Q: What does HSE06 ΔSCF on r2SCAN+rVV10 geometries give for a Cl atom (in Cl3Hf; bonded to Hf; one of 3 alike) of the adsorbed product of the step O-H* + HfCl4 → O-HfCl3* + HCl on silylated SiO₂ (α-cristobalite, (101) face) with 2.4 –OSi(CH₃)₃ and 2.4 residual OH per nm² (coverage 0.61 per nm²) (remark: not checked against measurements; one of several forms of this termination; the product may have lower forms)?
A: The chemical shift ΔEb of the chlorine 2p3/2 binding energy relative to chlorine bonded to hafnium in HfCl₄ vapour is -1.63 eV.